First-principles data

Cs2SnAs2Te6 [P-3] | r2SCAN+rVV10 | calculated smallest direct gap including spin–orbit coupling (SOC): 0.60 eV
tetragonal Sc₂Ir₅SiB₂ [#127] | DFT-r2SCAN | B 2p orbital occupancy per atom: 2.6 | boron 2p band centre (filled states only, Fermi level at zero): -5.57 eV
triclinic Mg₃Fe₃(PO₄)₄ [#1] | r2SCAN+U | B/G: 2.19 | longitudinal sound velocity v_L: 6.34 km s⁻¹ | speed of sound (transverse waves): 3.37 km s⁻¹ | mean acoustic wave velocity: 3.77 km s⁻¹ | θ_D: 484 K | minimum lattice thermal conductivity: 1.4 W m⁻¹ K⁻¹
Ba3Ag2Au4 [C2/m] | DFT-r2SCAN | 44 component of the elastic stiffness tensor in Voigt notation: 18.3 GPa | 55 component of the elastic stiffness tensor in Voigt notation: 18.8 GPa | 66 component of the elastic stiffness tensor in Voigt notation: 18.5 GPa | 15 component of the elastic stiffness tensor in Voigt notation: -9.3 GPa | 25 component of the elastic stiffness tensor in Voigt notation: -12.9 GPa | 35 component of the elastic stiffness tensor in Voigt notation: -9.7 GPa